Computed values

Task: estimate the HSE06 result for KNbO3 in P4mm (+0.8% uniaxial strain along [100]).
Answer: theoretical band gap 2.88 eV

Task: estimate the PBEsol result for In2Cu3Ag in Amm2.
Answer: theoretical band gap 0.00 eV

Experiment gives ZrSiO4 (phase not stated) a band gap of 6.5 eV.
Task: estimate the HSE06 result for ZrSiO4 (zirconium silicate) in Cmmm.
Answer: theoretical band gap 2.82 eV

Task: estimate the r2SCAN result for MgGe2HfO5 in P3m1.
Answer: theoretical band gap 1.15 eV